DFT results

When the product complex of the gas-phase ligand exchange PtF6 + SiH3N(CH3)2 → Pt(N(CH3)2)F5 + SiH3F (spin multiplicity 3) is calculated with ωB97X-D3(BJ), the r(Pt–F) of the scissile bond is 3.67 Å, the Mayer bond order of the Pt–F bond broken in the reaction is 0.00, the r(Si–N) of the scissile bond is 4.09 Å, the Mayer bond order of the Si–N bond broken in the reaction is 0.00, the separation of the platinum and nitrogen atoms between which the reaction forms a bond is 2.00 Å and the Mayer bond order for the platinum–nitrogen bond established in the course of the reaction is 0.68.